DFT results

a-TiO2 with an OH site density of 4.1 sites/nm², reaction O-H* + Si(nPr)(OMe)3 → O-Si(nPr)(OMe)2* + MeOH (Si(nPr)(OMe)3 = trimethoxy(propyl)silane), 1.46 nm² cell by r²SCAN+rVV10 (remark: not checked against measurements; one patch of a glass that a learned potential made) => ΔE_rxn (separated reactants → adsorbed products) -0.82 eV, energy of the separated products relative to the separated reactants -0.36 eV, ΔE_rxn (separated reactants → separated products, surface annealed) -0.53 eV, E_des of the gaseous product 0.46 eV